{"compound": "Sc3AlSi2", "space_group": "Cmcm", "system": "(010) surface", "method": "r2SCAN+rVV10", "surface energy [J/m2]": 1.28}
{"compound": "Au3InBi2", "space_group": "Cmcm", "system": "(100) slab", "method": "RPBE", "remark": "relaxed again to a volume 8% larger than its try's", "ΔE_H (RPBE) [eV]": 0.43, "ΔE_S (RPBE) [eV]": 0.13, "RPBE adsorption energy difference E_ads(H) − E_ads(S) [eV]": 0.30}